First-principles data

Q: What does RPBE give for Ag substituting for Al at the Σ5 (310)[001] symmetric tilt grain boundary in CsCl-type NiAl (1.29 solute atoms per nm²) (remark: not checked against measurements)?
A: The segregation energy from the same sort of site in bulk NiAl (negative if bound) at the most stable site is -0.61 eV.

Task: estimate the ωB97M-V/SMD//B3LYP-D4 result for the reaction with liquid water that breaks the Zr–N bond in a Zr(OH)₃-NHZr(OH)₃ cluster representing the oxidized surface of zirconium nitride (3 further explicit waters, in pure water, hydrolysis) (remark: this method missed its lab check; rough, as its top isn't a saddle; the metal has fewer neighbors than in many solids, so may react far more easily than its film; the metal may hold too few waters; ωB97M-V's barriers on metals are below measured ones; forms with a further bridge, which can be much lower, were left out).
Answer: overall free-energy barrier ΔG‡ (25 °C, largest climb from the reactants or any earlier minimum) 43.9 kJ mol⁻¹ and log10 of the per-bond transition state theory rate in s⁻¹ at 25 °C in pure H2O 5.1

Task: estimate the HSE06 on r2SCAN+rVV10 geometries result for ZrO₂:Sc (Pca2₁, 6.25% cation-site substitution, 1.56% of O sites vacant for charge balance) ((111) film at 0% biaxial strain, one quasi-random Zr30Sc2O63 cell, lowest unconstrained path found for polarization reversal in 32 formula units) (remark: not checked against measurements; its saddle is one of uniform reversal).
Answer: ferroelectric switching barrier 29.1 meV per formula unit

Q: What does r2SCAN+rVV10 give for wurtzite AlN alloyed with In at 4.17% of the cation sites (stress-free, one quasi-random Al46In2N48 cell, single domain) (remark: not checked against measurements)?
A: The stiffness coefficient C11 is 397 GPa, the stiffness coefficient C12 is 139 GPa, the stiffness coefficient C13 is 107 GPa, the stiffness coefficient C33 is 379 GPa and the stiffness coefficient C44 is 118 GPa.

Task: estimate the harmonic transition-state theory on RPBE//rev-vdW-DF2 result for the reaction AlH(CH3)2* → Al(CH3)2* + H* on Al/Ir-terminated IrAl(110) (remark: a bond is so stretched that an adsorbate may be little more than its pieces; it probably has a faster way to split).
Answer: log10 of the forward rate constant in s⁻¹ at 200 °C 10.4, log10 of the forward rate constant in s⁻¹ at 300 °C 11.0 and log10 of the forward rate constant in s⁻¹ at 400 °C 11.3

Q: What does transition-state theory on HSE06-D3(BJ)//r2SCAN+rVV10 with a ωB97M-V cluster correction give for the etch step (*N)2(*NH)SiH + H2O(g) → (*N)2SiH(OH)···*NH2 (H2O adding across the Si-N back bond (to *NH)) on β-Si₃N₄(0001) with 6.0 × 10¹⁴ NH₂/cm² and 6.0 × 10¹⁴ NH/cm² (1.50 nm² cell) (remark: r2SCAN+rVV10 missed its lab check on barriers)?
A: The log10 of the rate of passage through the TS in s⁻¹ per free site from the gas-phase reactant at 1 Torr and 25 °C is -19.6, the log10 of the rate of passage through the TS in s⁻¹ per free site from the gas-phase reactant at 1 Torr and 250 °C is -10.4, the log10 of the rate of passage through the TS in s⁻¹ per free site from the gas-phase reactant at 1 Torr and 600 °C is -5.4, the log10(k/s⁻¹) for barrier crossing from the adsorbed state at 25 °C is -15.5, the log10(k/s⁻¹) for barrier crossing from the adsorbed state at 250 °C is -3.8 and the log10(k/s⁻¹) for barrier crossing from the adsorbed state at 600 °C is 2.4.

Task: estimate the rev-vdW-DF2 result for Mo in place of one Si atom 4.5 Å below the Si-terminated hexagonal MoSi2(10-11) surface.
Answer: Mo height above the topmost atoms of the clean surface -4.53 Å, deviation of the molybdenum atom from the regular lattice position 0.07 Å, nearest Mo–Mo distance for the Mo atom 2.61 Å, shortest Mo–Si distance 2.63 Å, Bader effective charge of Mo 0.29 e and maximum host-atom displacement 0.10 Å

Task: estimate the DFT-HSE06 result for an Ag_{Si} center in quartz (silicon(IV) oxide) (space group P3₂21, no. 154) (charge 0, spin 1/2, about C2 symmetry, nucleus: O with 1 Si at 1.61 Å and 1 Ag at 1.89 Å, 2.83 Å from the atom with the most spin, mean of 2 alike) (remark: HSE06, which gave the structure, may spread the hole too far).
Answer: atomic p spin population ρ_p (PAW sphere) -0.034 electrons

Q: What does rev-vdW-DF2 on r2SCAN+rVV10 geometries give for the reaction Si-O + HBr → Si-Br + H-O of one molecule with one Si-O bond in porous carbon-doped oxide (SiCOH) with a methyl-to-silicon ratio of 2:3 (Si₂₇C₁₈O₄₅H₅₄ supercell) (at one 1.62 Å bond picked as typical, with the attacked Si bonded to 4 O, and the leaving O to 2 Si at an angle of 141° to the bond) (remark: not checked against measurements; the glass is a bond-switching model)?
A: The energy of the unreacted molecule adjacent to the bond vs. the isolated molecule and guest-free glass is -0.33 eV.

Q: What does r2SCAN + T-matrix and Boltzmann transport give for Cr on B's site in BN (space group F-43m) (charge +1, 2 unpaired electrons, no free-carrier scattering, 1e20 defects/cm³) (remark: this method missed its lab check on dopants that give free carriers; the defect's scattering is probably a little low; leaves out scattering by the defect's spin or reorientation)?
A: The mean phonon relaxation rate due to defect scattering at 3 THz is 0.63 ns⁻¹, the mean phonon relaxation rate due to defect scattering at 4 THz is 2.9 ns⁻¹, the mean phonon relaxation rate due to defect scattering at 6 THz is 95 ns⁻¹, the mean phonon relaxation rate due to defect scattering at 8 THz is 370 ns⁻¹, the mean phonon relaxation rate due to defect scattering at 12 THz is 79 ns⁻¹ and the mean phonon relaxation rate due to defect scattering at 16 THz is 100 ns⁻¹.

Q: What does DFT-r2SCAN give for Mn at the coincidence interface of Mo(110) with Al-terminated α-Al2O3(0001) (substituting on the most compressed Mo site, one solute atom per 0.77 nm², matched at 11:4 surface cells, rotated by 7.1°, Al2O3 strained by 2.4% and -3.9%) (remark: not checked against measurements; an idealized interface, with no sites tried inside the Al2O3; the cell's two interfaces act on each other across the thin layer)?
A: The segregation energy relative to a substitutional site in bulk Mo (negative = favorable segregation) is -0.54 eV.

Task: estimate the RPBE on rescaled r2SCAN geometries result for the substitutional Ti-S pair (both on Cu sites) in copper (Cu) (space group Fm3̄m, no. 225) (108-site supercell) (remark: not checked against measurements; only an order of magnitude, with no vibrational entropy).
Answer: log₁₀ K_eq for the pairing reaction X + Y ⇌ XY at 100 °C (dilute limit, concentrations normalized per host atom) 6.0 and log₁₀ K_eq for the pairing reaction X + Y ⇌ XY at 400 °C (dilute limit, concentrations normalized per host atom) 3.8

Q: What does r2SCAN+rVV10 give for the band of the bend of OH bonded to Si (mixed with the motion of the slab's own bonds; 2 modes per cell) at the reacting site before the step O-H* + Hf(NEtMe)4 → O-Hf(NEtMe)3* + HNEtMe on 2×1-reconstructed (100) face of silicon with each row consisting of identically oriented OH–Si–Si–H dimers (1.2 nm² cell)?
A: The lowest harmonic normal-mode frequency within the band is 889 1/cm and the ω_harm (highest mode of the band) is 900 1/cm.

Task: estimate the ωB97M-V//PBE0-D3(BJ) result for the gas-phase reaction InMe2(dmp) + NH3 → InMe2(NH2) + NMe2Pr (dmp: 3-dimethylaminopropyl) (remark: not checked against measurements).
Answer: ΔrH(298 K) 24.6 kJ mol⁻¹, G(products) − G(reactants) at 298 K and 1 bar 7 kJ mol⁻¹, G(products) − G(reactants) at 500 K and 1 bar -4 kJ mol⁻¹ and G(products) − G(reactants) at 700 K and 1 bar -15 kJ mol⁻¹

Task: estimate the ωB97M-V//ωB97X-D3(BJ) result for the gas-phase ion-pair dissociation e⁻ + BrF₃ → BrF₂⁺ + F⁻ + e⁻ (remark: not checked against measurements).
Answer: thermodynamic threshold (T = 0 K) 9.49 eV

Q: What does scalar-relativistic CCSD(T) give for an isolated pair of neutral Al and Au atoms (lowest electronic state found, relative to the separate atoms) (remark: not checked against measurements)?
A: The interatomic potential at 1.2 Å is 49.47 eV, the interatomic potential at 1.3 Å is 30.77 eV, the interatomic potential at 1.4 Å is 18.74 eV, the interatomic potential at 1.5 Å is 10.89 eV, the interatomic potential at 1.6 Å is 5.703 eV and the interatomic potential at 1.8 Å is -0.008 eV.

Q: What does rev-vdW-DF2 give for CH₃OH* dissociation to CH₃* + OH* on Si-terminated TiSi₂ (C54) (111) (remark: this method missed its lab check; a structure isn't fully relaxed)?
A: The energy barrier for the surface reaction from the adsorbed initial state is 1.05 eV and the transition-state energy relative to the gas-phase reactant is 0.57 eV.

Q: What does optB88-vdW//rev-vdW-DF2 give for Si atom adsorbed on the Mo(110) surface (remark: the same calculation in rev-vdW-DF2 missed its lab check)?
A: The reaction energy of formation from gaseous SiH₄ and gaseous H₂ is -1.05 eV.

Task: estimate the DFT-r2SCAN result for a Hᵢ center in CuAu-I ordered In₀.₅Ga₀.₅As (In and Ga in alternate (001) planes (the real alloy is mostly random), charge +1, atom: As with 1 H at 1.54 Å, 1 Ga at 2.48 Å and 2 In at 2.64 Å, 1.5 Å from the defect).
Answer: QTAIM atomic charge of As in the ground state -0.26 e and change in As Bader charge relative to the perfect crystal 0.43 e

Task: estimate the B3LYP-D4/C-PCM with no outer waters result for Ru(OH)(H₂O)₅²⁺ (aq) (octahedral, doublet).
Answer: d(O–H) of the most positively charged hydrogen 0.974 Å, zero-point energy (ZPE) 374.0 kJ mol⁻¹ and CN(Ru) 6

Q: What does DD-r2SCAN give for Cr on Zr's site in monoclinic ZrO2 (space group P21/c) (net spin 2 μB at charge 0 and 3 μB at charge -1)?
A: The ΔQ (0/-1) is 2.06 amu^½ Å and the largest single-atom relaxation between charge states 0 and -1 is 0.14 Å.

Task: estimate the RPBE result for the Σ33 (441)[1-10] symmetric tilt grain boundary in fcc Ag (remark: not checked against measurements; a lower structure may exist; may depend on the cell's size).
Answer: work of separation 0.96 J/m2

Q: What does PBEsol + Boltzmann transport with electron-phonon scattering give for L12 Ir₃V (remark: the same calculation in r2SCAN missed its lab check on Hall coefficients for a constant mean free path)?
A: The initial slope dρ_H/dB of the ordinary Hall resistivity at 295 K (negative if electron-like) is 2.97 ×10⁻¹⁰ m³/C and the phonon-limited Hall mobility μ_H at 295 K is 27 cm2/V·s.

Q: What does rev-vdW-DF2 give for an ordered monolayer of the thiol C11H24S (R-SH → RS* + H*, R = undecyl, H* on a surface anion) on anatase-type TiO₂ with a clean exposed (101) plane (3.45 molecules per nm², 2 per cell) (remark: not checked against measurements; protons moved, so the layer isn't quite the equation's product)?
A: The reaction energy per molecule relative to the uncoated surface and gas-phase molecules (negative = favorable) is -1.56 eV and the area-normalised energy of reaction between the uncoated substrate and the vapour (negative when exothermic) is -5.4 eV/nm².